Calculated properties

* CaIr$_{2}$In$_{7}$ [I4/mmm]: PBEsol ΔH$_{f}$ -0.25 eV/atom
* RbAu2PSe4 [I222]: PBEsol ΔH$_{f}$ -0.32 eV/atom
* Cd4TaNbO9 [P3c1]: PBEsol ΔH$_{f}$ -1.94 eV/atom
* NbSe2 [C2/m]: r²SCAN+D3(BJ) (remark: doubtful: the cell's symmetry or starting geometry may have kept it from a lower structure) ΔH$_{f}$ -0.96 eV/atom